{"compound": "Sc4YN5", "space_group": "C2/m", "method": "PET-MAD-S 1.6+D3(BJ) (machine-learned potential)", "remark": "without LO-TO splitting", "highest zone-center phonon frequency [cm-1]": 627}
{"compound": "SnCdCu₂O₄", "space_group": "No. 12", "method": "revTPSS", "remark": "doubtful: it includes the strain energy of another functional's geometry", "formation energy [eV/atom]": -0.95}